adlayer of NbCp on Si-terminated NbSi2(10-12), supercell area of 1.53 nm² by r2SCAN+rVV10//rev-vdW-DF2 (remark: not checked against measurements; the program warned about an electronic state) => mean formation energy per adsorbate (5.2 per nm², against Nb(s), CH4(g) and H2(g)) 6.12 eV
amorphous Al2O3 sandwiched between two Pt(111) electrodes, Al atom (bonded to 4 O at 1.75 to 1.81 Å; 5.4 Å into the amorphous Al2O3 from the electrode's outer plane) in a stack by r2SCAN ΔSCF (remark: atoms' shifts narrowly missed their lab check; one small model of the interface; the oxide's binding energies are probably too high) => core-level Al 2p binding energy (from the Fermi level, calibrated to one measured line) 74.42 eV